Simulation summary

formula & symmetry & method & remark & highest phonon wavenumber at q = 0 (without LO–TO splitting) [cm⁻¹] \\
\hline
Pr2S2Te & I4/mmm & MACE-MPA-0 (machine-learned potential) & without LO-TO splitting & 285 \\
Y2Ga4AlInN8 & Amm2 & PET-OMat-S (machine-learned potential) & without LO-TO splitting & 649 \\